Within LAK on r2SCAN geometries, an In atom (bonded to 5 O; to 4 O without the defect; 3.88 Å from the defect) at interstitial H (charge +1; as a hydroxyl; nearest metals Zn at 2.4 Å, In at 2.6 Å, In at 2.7 Å, Ga at 2.9 Å and In at 3.4 Å) in amorphous InGaZnO4 of low density (5.53 g/cm³) (remark: such values missed their lab check, which had only other elements; a learned potential made the glass; includes a lasting rearrangement of the glass) is found to have a C_Q(¹¹⁵In) of -208 MHz.